Simulation summary

| Crystal | Symmetry | System | experiment | Functional | Remark | Result |
|---|---|---|---|---|---|---|
| LiNbO3-type MgSiO$_{3}$ | - | - | MgSiO3 (enstatite, Pbca): formation enthalpy = -1548.9 kJ/mol (298 K) | r2SCAN+rVV10 | - | formation energy -2.9 eV per atom |
| SnSi$_{2}$ | C2/m | on the lattice of GeSi2 | - | LAK | - | theoretical band gap E$_{g}$ 0.0 eV |
| Sc2AlN3 | Immm | - | - | GW (G0W0 from PBE) | - | theoretical minimum direct band gap 2.754 eV |
| AgMgC$_{2}$ | P$\bar{6}$m2 | at 6 GPa | - | DFT-PBE | - | density of states within about 0.2 eV of the Fermi energy 0.280 states/eV per atom; average Fermi velocity 8.040 10⁵ m/s |
| InBiPBr | - | sheet, +4% biaxial strain in its plane | - | DFT-PBEsol | doubtful | E$_{vac}$ − E$_{VBM}$ 5.1 eV |
| WMoGe2Si2 | Amm2 | +1% biaxial strain in the (001) plane, other dimensions held | - | DFT-PBE | doubtful | density of states within about 0.2 eV of the Fermi energy 0.154 states/eV per atom |
| HgMgSe$_{2}$ | P3m1 | -2.25% uniaxial strain along [1-100], other dimensions held | - | vdW-DF-cx | - | minimum optical phonon frequency ω$_{min}$ at the Γ point (imaginary modes negative) 22.96 cm⁻¹ |
| Cd$_{2}$SSe | P$\bar{4}$m2 | +1.5% biaxial strain in the (001) plane | - | DFT-PBEsol | - | ε$_{zz}$ (z normal to the (001) plane) -2.239 % |